DFT results

## Hf in place of one Ti atom 4.7 Å below the Si-terminated C54-TiSi2(111) surface, axes a < b < c
BEEF-vdW on rescaled rev-vdW-DF2 geometries results
remark: the same calculation in rev-vdW-DF2 missed its lab check on pure metals; the clean surface is partly reconstructed
substitutional formation energy E_form (Hf supplied by solid hafnium, Ti removed to solid titanium): 0.39 eV

## S in place of one Mo atom 2.3 Å below the stepped Mo(321) surface
rev-vdW-DF2 results
remark: this method missed its lab check on pure metals
incorporation energy of S in place of Mo (vs. gaseous H2S less H2 for S, crystalline Mo for the removed atom): 0.82 eV
energy change on moving the impurity to this site from an equivalent site 4.0 Å below the surface: -0.30 eV

## Ge_Si defect 3.3 Å beneath the Ni/Si-terminated (010) surface of NiSi, unit cell with b < a < c
r2SCAN+rVV10 on rescaled rev-vdW-DF2 geometries results
remark: the same calculation in rev-vdW-DF2 missed its lab check on pure metals
substitutional formation energy E_form (Ge supplied by solid germanium, Si removed to solid silicon): 0.47 eV
energy change on moving the impurity to this site from an equivalent site 5.0 Å below the surface: -0.02 eV

## Sb in place of one Si atom 1.5 Å below the Si-terminated IrSi(011) surface, axes b < a < c
BEEF-vdW on rescaled rev-vdW-DF2 geometries results
remark: the same calculation in rev-vdW-DF2 missed its lab check on pure metals; metastable, as the impurity lies lower away from the site
substitution energy E_sub with SbH3 gas minus 3/2 H2 as the Sb reservoir and solid Si as the Si reservoir: 0.25 eV

## substitutional P at a top-layer Al site of the Al/Sc-terminated Al3Sc(111) surface
RPBE on rescaled rev-vdW-DF2 geometries results
remark: the same calculation in rev-vdW-DF2 missed its lab check on pure metals
substitution energy E_sub with PH3 gas minus 3/2 H2 as the P reservoir and solid Al as the Al reservoir: -0.52 eV
energy change on moving the impurity to this site from an equivalent site 4.9 Å below the surface: -0.71 eV

## Pd substituting for one Al atom at a depth of 2.8 Å in Al-terminated RuAl(100)
r2SCAN+rVV10 on rescaled rev-vdW-DF2 geometries results
remark: the same calculation in rev-vdW-DF2 missed its lab check on pure metals
substitutional formation energy E_form (Pd supplied by solid palladium, Al removed to solid aluminum): 2.27 eV
energy change on moving the impurity to this site from an equivalent site 5.8 Å below the surface: -0.24 eV

## Ir_Al defect 2.1 Å beneath the Al/Ni-terminated (110) surface of NiAl
BEEF-vdW on rescaled rev-vdW-DF2 geometries results
remark: the same calculation in rev-vdW-DF2 missed its lab check on pure metals
substitutional formation energy E_form (Ir supplied by solid iridium, Al removed to solid aluminum): 1.29 eV
energy change on moving the impurity to this site from an equivalent site 4.2 Å below the surface: -0.07 eV

## Sc-terminated ScSi(010) with one Si atom 2.1 Å below the surface replaced by As, axes c < a < b
r2SCAN+rVV10 on rescaled rev-vdW-DF2 geometries results
remark: the same calculation in rev-vdW-DF2 missed its lab check on pure metals
substitution energy E_sub with AsH3 gas minus 3/2 H2 as the As reservoir and solid Si as the Si reservoir: -1.04 eV
energy change on moving the impurity to this site from an equivalent site 5.4 Å below the surface: 0.00 eV

## Co/Si-terminated CoSi(100) slab with W substituted for one of its top-layer Si atoms
RPBE on rescaled rev-vdW-DF2 geometries results
remark: the same calculation in rev-vdW-DF2 missed its lab check on pure metals; the clean slab may be magnetic
substitutional formation energy E_form (W supplied by solid tungsten, Si removed to solid silicon): 2.23 eV

## substitutional F at a top-layer Al site of the Al/Co-terminated CoAl(110) surface, F displaced from the lattice site after relaxation
RPBE on rescaled rev-vdW-DF2 geometries results
remark: the same calculation in rev-vdW-DF2 missed its lab check on pure metals
energy to replace one aluminum atom with fluorine, referred to gaseous HF less half a molecule of H2 and to solid aluminum: 1.95 eV
energy change on moving the impurity to this site from an equivalent site 4.1 Å below the surface: -3.57 eV

## Pt_Ir defect 0.3 Å beneath the Al/Ir-terminated (110) surface of IrAl
BEEF-vdW on rescaled rev-vdW-DF2 geometries results
remark: the same calculation in rev-vdW-DF2 missed its lab check on pure metals
substitutional formation energy E_form (Pt supplied by solid platinum, Ir removed to solid iridium): -0.57 eV
energy change on moving the impurity to this site from an equivalent site 4.4 Å below the surface: -0.83 eV

## Mo_Al in the topmost plane of θ-CuAl2(001) (Al termination), Mo displaced from the lattice site after relaxation
rev-vdW-DF2 results
remark: this method missed its lab check on pure metals; run without spin, though it may be magnetic
substitutional formation energy E_form (Mo supplied by solid molybdenum, Al removed to solid aluminum): 1.30 eV
energy change on moving the impurity to this site from an equivalent site 4.7 Å below the surface: 0.57 eV

## Al on Ta's site in amorphous Ir45Ta55, mean over sites
PBEsol on r2SCAN geometries results
remark: not checked against measurements; a learned potential made the glass; only 2 sites gave a value
substitution energy with bulk Al and bulk Ta as reference states: -0.50 eV

## Ru/Si-terminated CsCl-type RuSi(110) with one Ru atom replaced by W at a depth of 4.2 Å
r2SCAN+rVV10 on rescaled rev-vdW-DF2 geometries results
remark: the same calculation in rev-vdW-DF2 missed its lab check on pure metals
substitutional formation energy E_form (W supplied by solid tungsten, Ru removed to solid ruthenium): 2.02 eV

## (100) face of rhodium with one ruthenium atom incorporated substitutionally in its first atomic layer
BEEF-vdW on rescaled rev-vdW-DF2 geometries results
remark: the same calculation in rev-vdW-DF2 missed its lab check on pure metals
substitutional formation energy E_form (Ru supplied by solid ruthenium, Rh removed to solid rhodium): 0.47 eV
energy change on moving the impurity to this site from an equivalent site 3.7 Å below the surface: 0.40 eV

## single boron atom substituted into the iridium lattice 4.4 Å beneath the (111) face, B displaced from the lattice site after relaxation
r2SCAN+rVV10 on rescaled rev-vdW-DF2 geometries results
remark: the same calculation in rev-vdW-DF2 missed its lab check on pure metals
substitution energy E_sub with BH3 gas minus 3/2 H2 as the B reservoir and solid Ir as the Ir reservoir: 0.71 eV

## Ti-site Cu in amorphous Ti47N33O20, averaged over sites
RPBE on r2SCAN geometries results
remark: not checked against measurements; a learned potential made the glass
substitution energy with bulk Cu and bulk Ti as reference states: 3.13 eV

## single Ag-for-Mo substitution 3.1 Å under the terminating Si plane of tetragonal MoSi2(112)
rev-vdW-DF2 results
remark: this method missed its lab check on pure metals
substitutional formation energy E_form (Ag supplied by solid silver, Mo removed to solid molybdenum): 3.06 eV
energy change on moving the impurity to this site from an equivalent site 5.0 Å below the surface: -0.53 eV

## single bromine atom substituted into the tungsten lattice 2.2 Å beneath the (110) face
RPBE on rescaled rev-vdW-DF2 geometries results
remark: the same calculation in rev-vdW-DF2 missed its lab check on pure metals
energy to replace one tungsten atom with bromine, referred to gaseous HBr less half a molecule of H2 and to solid tungsten: 5.48 eV
energy change on moving the impurity to this site from an equivalent site 4.4 Å below the surface: -0.02 eV

## single Sn-for-W substitution 5.1 Å under the terminating Si plane of tetragonal WSi2(112)
rev-vdW-DF2 results
remark: this method missed its lab check on pure metals
formation energy of substitutional Sn on the W site (relative to bulk solid α-Sn and W): 4.42 eV

## O_Ni in FM Ni(100) (site depth 3.4 Å), O displaced from the lattice site after relaxation
RPBE on rescaled rev-vdW-DF2 geometries results
remark: the same calculation in rev-vdW-DF2 missed its lab check on pure metals
ΔE_subst with H2O(g) → O + H2(g) as the O source and ferromagnetic Ni(s) as the Ni sink: 3.31 eV
energy change on moving the impurity to this site from an equivalent site 5.2 Å below the surface: 0.01 eV

## Al-terminated γ-TiAl(110) with one Al atom replaced by O at a depth of 2.7 Å, 4-atom reference cell for Miller indices, O off its nominal site in the optimized geometry
RPBE on rescaled rev-vdW-DF2 geometries results
remark: the same calculation in rev-vdW-DF2 missed its lab check on pure metals
incorporation energy of O in place of Al (vs. gaseous H2O less H2 for O, crystalline Al for the removed atom): 0.71 eV
energy change on moving the impurity to this site from an equivalent site 5.5 Å below the surface: -0.14 eV

## Al in place of one Si atom 1.9 Å below the Si-terminated NbSi2(10-12) surface
r2SCAN+rVV10 on rescaled rev-vdW-DF2 geometries results
remark: the same calculation in rev-vdW-DF2 missed its lab check on pure metals
substitutional formation energy E_form (Al supplied by solid aluminum, Si removed to solid silicon): 0.57 eV
energy change on moving the impurity to this site from an equivalent site 4.1 Å below the surface: 0.23 eV

## F substituting for one Al atom at a depth of 4.0 Å in Al-terminated Al3Ti(110)
r2SCAN+rVV10 on rescaled rev-vdW-DF2 geometries results
remark: the same calculation in rev-vdW-DF2 missed its lab check on pure metals
energy to replace one aluminum atom with fluorine, referred to gaseous HF less half a molecule of H2 and to solid aluminum: 1.68 eV

## As replacing one Ni atom at a depth of 0.7 Å in Ni-terminated δ-Ni2Si(100), shortest axis b, longest axis c, arsenic relaxes out of the lattice site
BEEF-vdW on rescaled rev-vdW-DF2 geometries results
remark: the same calculation in rev-vdW-DF2 missed its lab check on pure metals; the clean slab may be magnetic
incorporation energy of As in place of Ni (As supplied by gaseous AsH3 minus 3/2 H2, removed atom added to the ferromagnetic Ni crystal): -0.53 eV

## Ta-site Ru in amorphous Ta75Si25, averaged over sites
PBEsol on r2SCAN geometries results
remark: not checked against measurements; a learned potential made the glass
substitution energy with bulk Ru and bulk Ta as reference states: -0.71 eV

## single tantalum atom substituted into the ruthenium lattice 4.2 Å beneath the (0001) face
rev-vdW-DF2 results
remark: this method missed its lab check on pure metals
substitutional formation energy E_form (Ta supplied by solid tantalum, Ru removed to solid ruthenium): -0.63 eV

## Si-terminated Mo3Si(110) with one Mo atom 4.1 Å below the surface replaced by P
RPBE on rescaled rev-vdW-DF2 geometries results
remark: the same calculation in rev-vdW-DF2 missed its lab check on pure metals
substitution energy E_sub with PH3 gas minus 3/2 H2 as the P reservoir and solid Mo as the Mo reservoir: 1.13 eV

## single bromine atom substituted into the copper lattice 5.4 Å beneath the (100) face
BEEF-vdW on rescaled rev-vdW-DF2 geometries results
remark: the same calculation in rev-vdW-DF2 missed its lab check on pure metals
energy to replace one copper atom with bromine, referred to gaseous HBr less half a molecule of H2 and to solid copper: 2.16 eV

## B substituting for one Si atom at a depth of 4.2 Å in Si-terminated TaSi2(10-12)
BEEF-vdW on rescaled rev-vdW-DF2 geometries results
remark: the same calculation in rev-vdW-DF2 missed its lab check on pure metals
substitution energy E_sub with BH3 gas minus 3/2 H2 as the B reservoir and solid Si as the Si reservoir: 0.62 eV

## Zn substituting for one Si atom at a depth of 4.6 Å in Si-terminated NiSi2(111)
BEEF-vdW on rescaled rev-vdW-DF2 geometries results
remark: the same calculation in rev-vdW-DF2 missed its lab check on pure metals
substitutional formation energy E_form (Zn supplied by solid zinc, Si removed to solid silicon): -0.28 eV

## (110) face of tantalum with one chlorine atom incorporated substitutionally in its first atomic layer, Cl displaced from the lattice site after relaxation
r2SCAN+rVV10 on rescaled rev-vdW-DF2 geometries results
remark: the same calculation in rev-vdW-DF2 missed its lab check on pure metals
energy to replace one tantalum atom with chlorine, referred to gaseous HCl less half a molecule of H2 and to solid tantalum: -1.32 eV
energy change on moving the impurity to this site from an equivalent site 4.6 Å below the surface: -3.73 eV